Simulation summary

isolated neutral As–Ru atom pair, most stable electronic state found within the spin-unrestricted approach; scalar-relativistic PBE0 (remark: unlike r2SCAN's); N_α − N_β at R = 0.8 Å: 1
isolated neutral Si–P atom pair, most stable electronic state found within the spin-unrestricted approach; scalar-relativistic r2SCAN; N_α − N_β at R = 0.125 Å: 1; N_α − N_β at R = 0.15 Å: 1; N_α − N_β at R = 0.2 Å: 1; N_α − N_β at R = 0.25 Å: 1; N_α − N_β at R = 0.35 Å: 3; N_α − N_β at R = 0.4 Å: 3
an isolated pair of neutral Y and Nb atoms, lowest electronic state found, spin-unrestricted; scalar-relativistic Hartree-Fock (remark: unlike r2SCAN's); N_α − N_β at R = 2 Å: 4; N_α − N_β at R = 2.2 Å: 6
isolated neutral P–As atom pair, most stable electronic state found within the spin-unrestricted approach; scalar-relativistic r2SCAN; N_α − N_β at R = 0.2 Å: 2; N_α − N_β at R = 0.25 Å: 4; N_α − N_β at R = 0.3 Å: 2; N_α − N_β at R = 0.35 Å: 2; N_α − N_β at R = 0.4 Å: 2; N_α − N_β at R = 0.45 Å: 2
isolated neutral Fe–Ag atom pair, most stable electronic state found within the spin-unrestricted approach; scalar-relativistic MP2 (remark: unlike r2SCAN's); N_α − N_β at R = 1.8 Å: 3
isolated neutral Cs–Bi atom pair, most stable electronic state found within the spin-unrestricted approach; scalar-relativistic r2SCAN; N_α − N_β at R = 0.4 Å: 0.00; N_α − N_β at R = 0.45 Å: 0.00; N_α − N_β at R = 0.5 Å: 0.00; N_α − N_β at R = 0.6 Å: 0.00; N_α − N_β at R = 0.8 Å: 2; N_α − N_β at R = 0.9 Å: 4
an isolated pair of neutral Te and La atoms, lowest electronic state found, spin-unrestricted; scalar-relativistic Hartree-Fock (remark: unlike r2SCAN's); N_α − N_β at R = 0.8 Å: 7; N_α − N_β at R = 1.2 Å: 3
an isolated pair of neutral Ni and Zn atoms, lowest electronic state found, spin-unrestricted; scalar-relativistic r2SCAN; N_α − N_β at R = 0.6 Å: 0.00; N_α − N_β at R = 0.7 Å: 2; N_α − N_β at R = 0.8 Å: 2; N_α − N_β at R = 0.9 Å: 2; N_α − N_β at R = 1 Å: 2; N_α − N_β at R = 1.4 Å: 0.00
an isolated pair of neutral Ne and Ag atoms, lowest electronic state found, spin-unrestricted; scalar-relativistic r2SCAN; N_α − N_β at R = 1.1 Å: 1; N_α − N_β at R = 1.2 Å: 1; N_α − N_β at R = 1.3 Å: 1; N_α − N_β at R = 1.4 Å: 1; N_α − N_β at R = 1.5 Å: 1; N_α − N_β at R = 1.6 Å: 1
isolated neutral B–As atom pair, most stable electronic state found within the spin-unrestricted approach; scalar-relativistic r2SCAN; N_α − N_β at R = 0.9 Å: 0.00; N_α − N_β at R = 1 Å: 0.00; N_α − N_β at R = 1.1 Å: 0.00; N_α − N_β at R = 1.2 Å: 0.00; N_α − N_β at R = 1.3 Å: 0.00; N_α − N_β at R = 1.4 Å: 0.00
isolated neutral Li–Au atom pair, most stable electronic state found within the spin-unrestricted approach; scalar-relativistic Hartree-Fock (remark: unlike r2SCAN's); N_α − N_β at R = 0.35 Å: 2; N_α − N_β at R = 0.8 Å: 2; N_α − N_β at R = 0.9 Å: 2
isolated neutral Cs–Pb atom pair, most stable electronic state found within the spin-unrestricted approach; scalar-relativistic Hartree-Fock (remark: unlike r2SCAN's); N_α − N_β at R = 0.7 Å: 5; N_α − N_β at R = 0.9 Å: 3; N_α − N_β at R = 1 Å: 3
isolated neutral Ru–Os atom pair, most stable electronic state found within the spin-unrestricted approach; scalar-relativistic Hartree-Fock (remark: unlike r2SCAN's); N_α − N_β at R = 2 Å: 6
isolated neutral Y–W atom pair, most stable electronic state found within the spin-unrestricted approach; scalar-relativistic r2SCAN; N_α − N_β at R = 0.8 Å: 1; N_α − N_β at R = 0.9 Å: 1; N_α − N_β at R = 1 Å: 1; N_α − N_β at R = 1.1 Å: 1; N_α − N_β at R = 1.2 Å: 1; N_α − N_β at R = 1.3 Å: 1
an isolated pair of neutral Kr and Nb atoms, lowest electronic state found, spin-unrestricted; scalar-relativistic r2SCAN; N_α − N_β at R = 0.7 Å: 3; N_α − N_β at R = 0.8 Å: 3; N_α − N_β at R = 0.9 Å: 3; N_α − N_β at R = 1 Å: 3; N_α − N_β at R = 1.1 Å: 1; N_α − N_β at R = 1.2 Å: 1
isolated neutral Os–Pt atom pair, most stable electronic state found within the spin-unrestricted approach; scalar-relativistic PBE0 (remark: unlike r2SCAN's); N_α − N_β at R = 1 Å: 2
isolated neutral Sn–Cs atom pair, most stable electronic state found within the spin-unrestricted approach; scalar-relativistic r2SCAN; N_α − N_β at R = 0.35 Å: 3; N_α − N_β at R = 0.45 Å: 1; N_α − N_β at R = 0.5 Å: 1; N_α − N_β at R = 0.6 Å: 3; N_α − N_β at R = 0.7 Å: 1; N_α − N_β at R = 0.8 Å: 3
isolated neutral P–Ti atom pair, most stable electronic state found within the spin-unrestricted approach; scalar-relativistic PBE0 (remark: unlike r2SCAN's); N_α − N_β at R = 1.5 Å: 1
an isolated pair of neutral K and Lu atoms, lowest electronic state found, spin-unrestricted; scalar-relativistic Hartree-Fock (remark: unlike r2SCAN's); N_α − N_β at R = 0.45 Å: 2; N_α − N_β at R = 0.5 Å: 2; N_α − N_β at R = 0.6 Å: 2; N_α − N_β at R = 0.7 Å: 2; N_α − N_β at R = 0.8 Å: 2; N_α − N_β at R = 0.9 Å: 4
isolated neutral Co–Te atom pair, most stable electronic state found within the spin-unrestricted approach; scalar-relativistic MP2 (remark: unlike r2SCAN's); N_α − N_β at R = 1.2 Å: 1; N_α − N_β at R = 1.3 Å: 1; N_α − N_β at R = 1.4 Å: 1; N_α − N_β at R = 1.5 Å: 1; N_α − N_β at R = 1.6 Å: 1
an isolated pair of neutral Ta and Pt atoms, lowest electronic state found, spin-unrestricted; scalar-relativistic r2SCAN; N_α − N_β at R = 1 Å: 3; N_α − N_β at R = 1.1 Å: 3; N_α − N_β at R = 1.2 Å: 3; N_α − N_β at R = 1.3 Å: 3; N_α − N_β at R = 1.4 Å: 3
isolated neutral S–Os atom pair, most stable electronic state found within the spin-unrestricted approach; scalar-relativistic r2SCAN; N_α − N_β at R = 0.3 Å: 2; N_α − N_β at R = 0.35 Å: 2; N_α − N_β at R = 0.4 Å: 2; N_α − N_β at R = 0.45 Å: 2; N_α − N_β at R = 0.5 Å: 2; N_α − N_β at R = 0.6 Å: 2
an isolated pair of neutral P and Br atoms, lowest electronic state found, spin-unrestricted; scalar-relativistic CCSD(T) (remark: unlike r2SCAN's); N_α − N_β at R = 0.6 Å: 2
isolated neutral Sc–Pb atom pair, most stable electronic state found within the spin-unrestricted approach; scalar-relativistic LDA (remark: unlike r2SCAN's); N_α − N_β at R = 0.45 Å: 1